gaseous AlMe2(NHtBu) was studied in PBE0-D3(BJ), where its electric dipole moment equals 0.57 D, its E(HOMO) equals -6.59 eV, its theoretical E$_{LUMO}$ − E$_{HOMO}$ equals 6.17 eV, its ZPVE equals 550.5 kJ mol⁻¹, its S⦵(298 K) equals 454 J/(mol K) and its harmonic wavenumber of the strongest infrared band equals 1274 cm⁻¹.

Within ωB97M-V without VV10//ωB97X-D3(BJ), gaseous Ba(OH)2 (name: dihydroxobarium) is found to have a μ of 4.23 D.

Within PBE0-D3(BJ), gaseous BiHCl2 is found to have an electric dipole moment of 3.74 D, an E(HOMO) of -8.14 eV, a theoretical E$_{LUMO}$ − E$_{HOMO}$ of 5.96 eV, a ZPVE of 22.2 kJ mol⁻¹, a S⦵(298 K) of 323 J/(mol K) and a harmonic wavenumber of the strongest infrared band of 1810 cm⁻¹.

Within ωB97M-V without VV10//ωB97X-D3(BJ), gaseous SiF2(SMe) (name: difluoro(methanethiolato)silicon) is found to have a μ of 2.54 D.

Within ωB97X-V, gaseous Ru(NHSi(NH2)3)(C2H5)(CO)2 is found to have a dipole moment μ of 4.59 D.

Within ωB97M-V without VV10//ωB97X-D3(BJ), gaseous IrCl(PF3) (name: chloro(trifluorophosphine)iridium) is found to have a μ of 2.73 D.

Within PBE0-D3(BJ), gaseous VOCl3 is found to have an electric dipole moment of 0.58 D, an E(HOMO) of -9.70 eV, a theoretical E$_{LUMO}$ − E$_{HOMO}$ of 5.36 eV, a ZPVE of 21.3 kJ mol⁻¹, a S⦵(298 K) of 342 J/(mol K) and a harmonic wavenumber of the strongest infrared band of 523 cm⁻¹.

Within ωB97X-D3(BJ), gaseous Ti((CH3)3CNH)Br3 is found to have a dipole moment μ of 4.27 D.

gaseous NiH(SiH3)(CO)3 was studied in ωB97X-D3(BJ) (remark: a species has a lower, rearranged form), where its dipole moment μ equals 0.35 D.

Within PBE0-D3(BJ), gaseous AsCl2(NHMe) is found to have an electric dipole moment of 2.92 D, an E(HOMO) of -7.78 eV, a theoretical E$_{LUMO}$ − E$_{HOMO}$ of 6.39 eV, a ZPVE of 150.3 kJ mol⁻¹, a S⦵(298 K) of 371 J/(mol K) and a harmonic wavenumber of the strongest infrared band of 493 cm⁻¹.

gaseous RuH(C2H5)CpCl(CO) was studied in ωB97X-D3(BJ) (remark: a species has a lower, rearranged form), where its dipole moment μ equals 5.72 D.

gaseous TaO(OMe) (name: methoxooxotantalum) was studied in ωB97M-V without VV10//ωB97X-D3(BJ) (remark: spin-contaminated), where its μ equals 2.79 D.

gaseous VO(OiPr)3 (name: triisopropoxooxovanadium) was studied in ωB97M-V without VV10//ωB97X-D3(BJ), where its μ equals 0.98 D.

an isolated pair of neutral Fe and Rb atoms (lowest electronic state found, positive if the Rb end is positive) was studied in scalar-relativistic r2SCAN, where its dipole at 0.6 Å internuclear separation equals -2.48 D, its dipole at 0.7 Å internuclear separation equals -3.32 D, its dipole at 0.8 Å internuclear separation equals 2.04 D, its dipole at 0.9 Å internuclear separation equals 0.46 D, its dipole at 1 Å internuclear separation equals -0.22 D and its dipole at 1.1 Å internuclear separation equals -0.58 D.

Within scalar-relativistic r2SCAN, an isolated Na⁰–K⁰ atom pair (lowest electronic state found, positive when K carries the partial positive charge) is found to have a dipole at 2.6 Å internuclear separation of 2.62 D and a dipole at 2.8 Å internuclear separation of 2.72 D.

Within PBE0-D3(BJ), gaseous NI is found to have an electric dipole moment of 1.69 D, an E(HOMO) of -7.65 eV, a theoretical E$_{LUMO}$ − E$_{HOMO}$ of 4.77 eV, a ZPVE of 3.8 kJ mol⁻¹, a S⦵(298 K) of 243 J/(mol K) and a harmonic wavenumber of the strongest infrared band of 641 cm⁻¹.

gaseous Ru(cyclo[C(CH(CH3)2)CHCHC(CH2)CHCH])(chd) (chd: 1,3-cyclohexadiene) was studied in ωB97X-D3(BJ), where its dipole moment μ equals 2.10 D.

Within scalar-relativistic r2SCAN, an isolated Co⁰–Rh⁰ atom pair (lowest electronic state found, positive when Rh carries the partial positive charge) is found to have a dipole at 1.3 Å internuclear separation of 1.07 D, a dipole at 1.4 Å internuclear separation of 0.84 D, a dipole at 1.5 Å internuclear separation of 0.74 D, a dipole at 1.6 Å internuclear separation of 0.35 D, a dipole at 1.8 Å internuclear separation of 0.38 D and a dipole at 2 Å internuclear separation of 0.37 D.

Within PBE0-D3(BJ), gaseous BBr3(NCMe) (NCMe: acetonitrile) is found to have an electric dipole moment of 9.35 D, an E(HOMO) of -7.10 eV, a theoretical E$_{LUMO}$ − E$_{HOMO}$ of 5.45 eV, a ZPVE of 141.6 kJ mol⁻¹, a S⦵(298 K) of 414 J/(mol K) and a harmonic wavenumber of the strongest infrared band of 692 cm⁻¹.

Within PBE0-D3(BJ), gaseous PCl4 is found to have an electric dipole moment of 0.68 D, an E(HOMO) of -6.89 eV, a theoretical E$_{LUMO}$ − E$_{HOMO}$ of 2.85 eV, a ZPVE of 15.8 kJ mol⁻¹, a S⦵(298 K) of 362 J/(mol K) and a harmonic wavenumber of the strongest infrared band of 399 cm⁻¹.

Within PBE0-D3(BJ), gaseous Sc(tBu)3 is found to have an electric dipole moment of 0.00 D, an E(HOMO) of -5.14 eV, a theoretical E$_{LUMO}$ − E$_{HOMO}$ of 4.42 eV, a ZPVE of 933.3 kJ mol⁻¹, a S⦵(298 K) of 592 J/(mol K) and a harmonic wavenumber of the strongest infrared band of 2974 cm⁻¹.

gaseous Ag(hfac)(PMe3) (hfac: hexafluoroacetylacetonato) was studied in PBE0-D3(BJ), where its electric dipole moment equals 9.63 D, its E(HOMO) equals -6.82 eV, its theoretical E$_{LUMO}$ − E$_{HOMO}$ equals 5.17 eV, its ZPVE equals 474.8 kJ mol⁻¹, its S⦵(298 K) equals 655 J/(mol K) and its harmonic wavenumber of the strongest infrared band equals 1183 cm⁻¹.

gaseous WF4 (name: tungsten tetrafluoride) was studied in ωB97M-V without VV10//ωB97X-D3(BJ), where its μ equals 0.00 D.

Within PBE0-D3(BJ), gaseous SiCl3OH is found to have a dipole moment μ of 1.58 D, a HOMO energy (E$_{HOMO}$) of -9.34 eV, a theoretical frontier orbital energy gap of 8.69 eV, a zero-point vibrational energy of 51.9 kJ mol⁻¹ and a standard absolute entropy, 298 K of 352 J/(mol K).

Within scalar-relativistic r2SCAN, an isolated Pd⁰–Ag⁰ atom pair (lowest electronic state found, positive when Ag carries the partial positive charge) is found to have a dipole at 0.35 Å internuclear separation of -0.20 D, a dipole at 0.4 Å internuclear separation of -0.56 D, a dipole at 0.45 Å internuclear separation of -0.48 D, a dipole at 0.5 Å internuclear separation of -0.65 D, a dipole at 0.6 Å internuclear separation of -0.67 D and a dipole at 0.7 Å internuclear separation of -0.50 D.

gaseous CoHCl(CO)3 was studied in ωB97X-D3(BJ), where its dipole moment μ equals 3.83 D.

an isolated pair of neutral Ru and Tl atoms (lowest electronic state found, positive if the Tl end is positive) was studied in scalar-relativistic r2SCAN, where its dipole at 0.9 Å internuclear separation equals -1.26 D, its dipole at 1 Å internuclear separation equals -1.88 D, its dipole at 1.1 Å internuclear separation equals -2.59 D, its dipole at 1.2 Å internuclear separation equals -1.74 D, its dipole at 1.3 Å internuclear separation equals -1.31 D and its dipole at 1.4 Å internuclear separation equals -0.99 D.

Within scalar-relativistic r2SCAN, an isolated Na⁰–Lu⁰ atom pair (lowest electronic state found, positive when Lu carries the partial positive charge) is found to have a dipole at 1.2 Å internuclear separation of -0.30 D, a dipole at 1.3 Å internuclear separation of -0.45 D, a dipole at 1.4 Å internuclear separation of 0.46 D, a dipole at 1.5 Å internuclear separation of 0.28 D, a dipole at 1.6 Å internuclear separation of -0.14 D and a dipole at 1.8 Å internuclear separation of -0.76 D.

an isolated pair of neutral Ar and As atoms (lowest electronic state found, positive if the As end is positive) was studied in scalar-relativistic r2SCAN, where its dipole at 0.2 Å internuclear separation equals -0.69 D, its dipole at 0.25 Å internuclear separation equals -1.59 D, its dipole at 0.3 Å internuclear separation equals -3.37 D, its dipole at 0.35 Å internuclear separation equals -4.10 D, its dipole at 0.4 Å internuclear separation equals -3.16 D and its dipole at 0.45 Å internuclear separation equals -3.94 D.

gaseous RhMe(CO)2 (name: dicarbonyl(methyl)rhodium) was studied in ωB97M-V without VV10//ωB97X-D3(BJ), where its μ equals 1.86 D.

gaseous Ir(acac)(C4H6) (C4H6: butadiene, acac: acetylacetonato) was studied in PBE0-D3(BJ), where its electric dipole moment equals 2.08 D, its E(HOMO) equals -5.83 eV, its theoretical E$_{LUMO}$ − E$_{HOMO}$ equals 4.58 eV, its ZPVE equals 531.6 kJ mol⁻¹, its S⦵(298 K) equals 474 J/(mol K) and its harmonic wavenumber of the strongest infrared band equals 1629 cm⁻¹.

gaseous AlMe(OH)2 was studied in PBE0-D3(BJ), where its electric dipole moment equals 1.44 D, its E(HOMO) equals -8.46 eV, its theoretical E$_{LUMO}$ − E$_{HOMO}$ equals 7.77 eV, its ZPVE equals 165.8 kJ mol⁻¹, its S⦵(298 K) equals 332 J/(mol K) and its harmonic wavenumber of the strongest infrared band equals 914 cm⁻¹.